Simulation summary

Within DFT-r2SCAN, CaTaO3 (Pnma) is found to have a G-modulus of 77 GPa and a Young's modulus of elasticity of 202 GPa.
Ca2SnSe3 (C2/m) was studied in DFT-r2SCAN, where its G-modulus equals 32 GPa and its Young's modulus of elasticity equals 79 GPa.
PtGeTe (Pca2_1) was studied in r²SCAN+rVV10, where its calculated band gap Eg equals 0.2 eV.
half-Heusler HfIrSb (F-43m) was studied in derived from a search for surface states (r²SCAN) (remark: may differ on a face or cut of like energy), where its surface band gap as a percentage of the bulk gap at the semi-local level equals 12 %.
Within DFT-r2SCAN, LiMgMnIn14As16 (C2) is found to have a G-modulus of 25 GPa and a Young's modulus of elasticity of 66 GPa.
Within DFT-r2SCAN, α-quartz SiO2 (P3221) is found to have an area-weighted mean surface energy from the Wulff construction of 1.26 J m⁻², a proportion of the equilibrium particle surface occupied by the dominant facet type of 100 %, a flatness of the minimum-surface-energy crystal shape of 1.11, an elongation of the Wulff polyhedron of 1, a Wadell sphericity of the Wulff polyhedron of 0.81 and a formation energy of a 5 nm nanoparticle of -2.873 eV/atom. Experimentally, it has a mean surface energy of 0.78 J/m² (quartz, powder).
Within DFT-r2SCAN, SrSeO4 (P21/c) is found to have a G-modulus of 31 GPa and a Young's modulus of elasticity of 78 GPa.
Within DFT-HSE06, arsenic pentoxide (P2_1/c) is found to have a formation energy per atom of -1.1 eV/atom. When As2O5 (P212121) is measured, the formation enthalpy is -927.04 kJ/mol (298 K).
Within DFT-r2SCAN, MnAl (Pmma) is found to have a density of 4.87 g cm⁻³, an energy relative to competing phases of 17 meV per atom, a cohesion energy of 3.72 eV/atom and a total density of states (TDOS) at EF of 0.38 per eV per atom. When MnAl (τ (L1_0), P4/mmm) is measured, the density is 5.2 g/cm³.
Within r²SCAN+rVV10, PtTiS4 (P4_122) is found to have a density of 5.29 g cm⁻³, an energy relative to competing phases of 68 meV per atom and a cohesion energy of 4.78 eV/atom.
Within DFT-HSE06, InAlO3 (Pnma) is found to have a calculated band gap Eg of 4.4 eV.
CeHf7O16 (P1) was studied in DFT-r2SCAN, where its average volume per atom equals 11 Å³/atom.
CaFe2O4-type BaLa2O4 was studied in DFT-HSE06, where its calculated direct band gap equals 4.62 eV.
Within HSEsol, SrAg15ZnGa8Al7Se32 (P-4) is found to have an average volume per atom of 24 Å³/atom.
Within r²SCAN+rVV10, Li6Nb5WOF35(001) (P1) is found to have an electron affinity (semilocal DFT) of 5.51 eV and a semilocal ionization energy of 10.29 eV.
Within DFT-r2SCAN, Hf21TlGeC14Sb13 (R3) is found to have a G-modulus of 30 GPa and a Young's modulus of elasticity of 73 GPa.
Within DFT-r2SCAN, Co3WN4 (I-42m) is found to have a formation energy per atom of -0.1 eV/atom.
Within DFT-r2SCAN, the (20-1) surface of Hf3Cu4Sn4 (Cm) is found to have an E_surf of 1.4 J m⁻².
Ag16Al15SbSe24S8 (P1) was studied in r²SCANh, where its formation energy per atom equals -0.8 eV/atom.
Within r²SCAN+U, HfTi2O6 (Pbcn) is found to have a magnetic moment per atom of 0.0 Bohr magnetons per atom.
Cs3Ga6IrS12 (R3) was studied in DFT-r2SCAN, where its formation energy per atom equals -1.0 eV/atom.
Mg2Cu3Be(11-22) (P6_3/mmc) was studied in DFT-PBEsol, where its E_vac − EF equals 4.1 eV.
LuHfF7 (P2_1/c) was studied in DFT-r2SCAN, where its B0 equals 56 GPa.
Th3NiPt2 (Cmcm) was studied in DFT-r2SCAN, where its average volume per atom equals 24 Å³/atom.
Cs3SnF5(010) (Ibam) was studied in G₀W₀@r²SCAN, with the vacuum from r²SCAN, where its E_vac − E_VBM at the G0W0 level equals 6.09 eV and its electron affinity from one-shot GW equals 1.36 eV.
Na3Ge5SbO14(10-12) (P321) was studied in DFT-r2SCAN, where its E_vac − E_VBM equals 6.0 eV.
Zr2Al5Ge (Cmmm) was studied in DFT-PBEsol, where its density equals 4.73 g cm⁻³, its energy relative to competing phases equals 2 meV per atom and its total density of states (TDOS) at EF equals 0.21 per eV per atom.
scandium aluminate (Pna2_1) was studied in DFT-r2SCAN, where its G-modulus equals 85 GPa and its Young's modulus of elasticity equals 219 GPa. In experiments on ScAlO3 (perovskite, Pnma), the shear modulus is 140 GPa (isotropic aggregate value).
TmAgGe(11-21) (P-62m) was studied in RPBE, where its RPBE adsorption energy of H equals -0.51 eV, its RPBE adsorption energy of S equals -2.05 eV and its RPBE adsorption energy of H relative to that of S equals 1.53 eV.
Within DFT-PBEsol, Ti2Ir3Zn(100) (C2/m) is found to have an E_surf of 2.5 J m⁻².
Within DFT-r2SCAN, Ba2Rh2In (C2/c) is found to have a density of 7.34 g cm⁻³, an energy relative to competing phases of -17 meV per atom, a cohesion energy of 3.89 eV/atom and a total density of states (TDOS) at EF of 0.49 per eV per atom.
Sr6AlZr2Ge2TaO18 (I4/m) was studied in DFT-r2SCAN, where its magnetic moment per atom equals 0.0 Bohr magnetons per atom.